First-principles data

Crystal  Case  Functional  Remark  Intrinsic coercive field from the maximum slope of the switching path, forward [MV/cm]  Intrinsic Ec from the steepest slope of the path (backward) [MV/cm]
Ce-doped polar orthorhombic ZrO2 (Pca2₁) with Ce on 6.25% of cation sites  (001) thin film, in-plane biaxial strain +1%, one Zr30Ce2O64 quasirandom supercell, homogeneous ferroelectric switching with the path passing through the tetragonal polymorph  GGA-PBEsol  the same calculation in r2SCAN+rVV10 missed its lab check; real films switch at far lower fields  8.3  8.2
polar orthorhombic (Pca21) ZrO2 with Sc on 6.25% of the cation sites and compensating vacancies on 1.56% of the O sites  (001) film at -3% biaxial strain, one quasi-random Zr30Sc2O63 cell, uniform polarization reversal with oxygen crossing the cation planes, through Pbcm  r²SCAN  the same calculation in r2SCAN+rVV10 missed its lab check; real films switch at far lower fields  16.2  16.9
polar Pca2₁ phase of ZrO2 with 6.25 cat.% Gd and compensating vacancies on 1.56% of O sites  (001)-oriented film at +3% epitaxial strain, biaxial, one Zr30Gd2O63 special quasirandom structure, uniform switching through the Pbcm phase, oxygen ions passing through the cation planes  GGA-PBEsol  the same calculation in r2SCAN+rVV10 missed its lab check; real films switch at far lower fields  15.3  14.2
Zr-doped polar orthorhombic HfO2 (Pca2₁) with Zr on 25% of cation sites  fully relaxed, one Hf24Zr8O64 SQS, uniform switching through the tetragonal P4_2/nmc structure  r²SCAN  the same calculation in r2SCAN+rVV10 missed its lab check; real films switch at far lower fields  17.0  16.8